Simulation summary

- hydroxylated w-ZnO(10-10) with terminal OH, bridging OH and H2O coverages of 3.0, 3.0 and 3.0 nm⁻² respectively, band of the torsion of OH2 bonded to Zn (mixed with the bend of OH bonded to Zn; 4 modes per cell), cell area 1.3 nm²: rev-vdW-DF2 (remark: not checked against measurements) infrared intensity (per cell, field normal to the surface) 25 km/mol
- diamond(111), with one H on each top C atom, band of the bend of CH bonded to three C (mixed with the motion of the slab's own bonds; 8 modes per cell) at the reacting site before the step C-H* + SiMe3(NMe2) → C-SiMe3* + HNMe2, 0.9 nm² cell: PBEsol (remark: not checked against measurements; rough, from few k-points) infrared intensity (per cell, summed over both in-plane directions) 2.4 km/mol
- clean Cu(111), band of the C-C stretch of CH bonded to two C (mixed with the bend of CH bonded to two C; the 3rd highest in wavenumber of 3 such; one mode per cell) at the reacting site after the step aniline → NHPh* + H* (aniline dissociates at a bond to H), cell area 0.9 nm²: PBEsol (remark: not checked against measurements; the product may have lower forms) infrared intensity (per cell, field normal to the surface) 0.4 km/mol
- hydroxylated m-HfO2(-111) (2.3 terminal OH and 2.3 μ-OH per nm²), band of the bend of OH bonded to two Hf (the lower in wavenumber of 2 such; 2 modes per cell) at the reacting site before the step O-H* + WF6 → O-WF5* + HF, cell area 1.3 nm²: PBEsol (remark: not checked against measurements; rough, from few k-points) infrared intensity (per cell, summed over both in-plane directions) 270 km/mol
- Q³ α-cristobalite SiO2(101) surface (4.9 SiOH nm⁻²), band of the O-H stretch of OH bonded to Hf (the highest in wavenumber of 3 such; one mode per cell) at the reacting site before the step Hf-O-H* + SiCl4 → Hf-O-SiCl3* + HCl (earlier: HfCl4 binds at O-H and loses Cl as HCl, then H2O replaces the grafted group's Cl with OH, releasing HCl (three times)), cell area 1.6 nm²: PBEsol (remark: not checked against measurements) infrared intensity (per cell, field normal to the surface) 110 km/mol
- bare silicon (001) surface with a 2×1 reconstruction, band of the bend of CH bonded to three Si (2 modes per cell) at the reacting site after the step PH3(g) → PH2* + H* (at the two atoms of one dimer (bare Si and bare C)), cell area 2.4 nm²: r²SCAN+rVV10 (remark: not checked against measurements; this method's intensities are noisy on Si and Ge, and weak ones by twofold or more; the product may have lower forms) infrared intensity (per cell, field normal to the surface) 1.8 km/mol
- Si0.5Ge0.5(100)-(2×1), with one H on each dimer atom, band of the Ge-H stretch of GeH bonded to Ge and two Si (one mode per cell) at the reacting site before the step Si-H* + HfCl4 → Si-HfCl3* + HCl, 1.2 nm² cell: PBEsol (remark: not checked against measurements; one random arrangement of the alloy; rough, from few k-points) infrared intensity (per cell, summed over both in-plane directions) 41 km/mol
- AlN(10-10), with one F on each top Al and one H on each top N, band of the N-H stretch of weakly hydrogen-bonded NH bonded to three Al (6 modes per cell), 0.9 nm² cell: r²SCAN+rVV10 (remark: not checked against measurements) infrared intensity (per cell, field normal to the surface) 130 km/mol
- clean Mo(110), band of the twist of CH2 bonded to C and S (mixed with the rock of CH3 bonded to C; one mode per cell) at the reacting site after the step EtSH → SEt* + H* (EtSH dissociates at a bond to H), cell area 1.1 nm²: rev-vdW-DF2 (remark: not checked against measurements; the product may have lower forms) infrared intensity (per cell, field normal to the surface) 0.4 km/mol
- bare germanium (001) surface with a 2×1 reconstruction, band of the Ge-H stretch of GeH bonded to three Ge (one mode per cell) at the reacting site after the step Si2H6(g) → Si2H5* + H* (at neighbouring atoms of two dimers in one row (bare Ge and bare Ge)), cell area 2.6 nm²: PBEsol (remark: not checked against measurements; the product may have lower forms; rough, from few k-points) infrared intensity (per cell, summed over both in-plane directions) 94 km/mol
- β-Si3N4(0001) with 6.0 NH2 and 6.0 NH per nm², band of the symmetric C-H stretch of CH3 bonded to N (mixed with the C-H stretch of CH3 bonded to N; 2 modes per cell) at the reacting site after the step N-H* + HfCp(NMe2)3 → N-Hf(C5H5)(NMe2)2* + HNMe2, 1.5 nm² cell: r²SCAN+rVV10 (remark: not checked against measurements; the product may have lower forms) infrared intensity (per cell, field normal to the surface) 120 km/mol
- hydroxylated bixbyite In2O3(111), with 3.4 bridging OH per nm², band of the O-H stretch of weakly hydrogen-bonded OH bonded to three In (the lower in wavenumber of 2 such; one mode per cell) at the reacting site after the step O-H* + HfCl4 → O-HfCl3* + HCl, 1.8 nm² cell: r²SCAN+rVV10 (remark: not checked against measurements; the product may have lower forms) infrared intensity (per cell, field normal to the surface) 140 km/mol
- clean Ru(0001), band of the antisymmetric Ru-N stretch of NH bonded to N and two Ru (mixed with the skeletal bend at NH bonded to N and two Ru; one mode per cell) at the reacting site after the step N2H4 → NHNH2* + H* (N2H4 dissociates at a bond to H), cell area 1.0 nm²: r²SCAN+rVV10 (remark: not checked against measurements; the product may have lower forms) infrared intensity (per cell, field normal to the surface) 0.0 km/mol
- amorphous Al2O3 with 7.2 OH per nm², band of the bend of OH bonded to two Al (the 6th highest in wavenumber of 6 such; one mode per cell), 1.1 nm² cell: r²SCAN+rVV10 (remark: not checked against measurements; one small patch, and a learned potential made the glass) infrared intensity (per cell, field normal to the surface) 65 km/mol
- clean AlAs(110), band of the skeletal bend at C bonded to As and three C (mixed with the bend of AsH bonded to Al and C; bend of AsH bonded to three Al; the 2nd highest in wavenumber of 3 such; one mode per cell) at the reacting site after the step AsH2C(CH3)3(g) → AsHC(CH3)3* + H* (at two bonded surface atoms (bare Al and bare As)), cell area 1.4 nm²: PBEsol (remark: not checked against measurements; the product may have lower forms; rough, from few k-points) infrared intensity (per cell, summed over both in-plane directions) 2.2 km/mol
- zinc-blende ZnS(110) slab bearing two intact H2S, one SH and one H for every three surface Zn atoms, band of the S-H stretch of SH2 bonded to Zn (the 4th highest in wavenumber of 6 such; one mode per cell), cell area 1.2 nm²: r²SCAN+rVV10 (remark: not checked against measurements) infrared intensity (per cell, field normal to the surface) 0.0 km/mol